First-principles data

| formula | functional | enthalpy of reaction at 298 K [eV] |
|---|---|---|
| TiSi2(s) formation via TiBr4(g) + 4 SiH3CH3(g) → TiSi2(s) + 2 SiBr2(g) + 4 H2(g) + 4 CH4(g) | CCSD(T) with measured sublimation enthalpies and rev-vdW-DF2's formation energy of the solid | 1.32 |